{"formula": "Cu_Si at the coincidence interface of B20 CoSi(001) with O-terminated α-quartz SiO₂(0001)", "case": "on the most open Si position, 1 solute per 1.54 nm², 8:7 surface-cell ratio, 0° in-plane rotation, SiO₂ under 2.9% and 1.8% strain", "xc": "r2SCAN", "remark": "not checked against measurements; an idealized interface, with no sites tried inside the SiO2; the partner has distorted; r2SCAN probably overstates its magnetism; the host has moments that may be an artifact; the interface was relaxed in a higher electronic state", "ΔE_seg from a substitutional site in bulk CoSi (negative = attractive) [eV]": -0.88}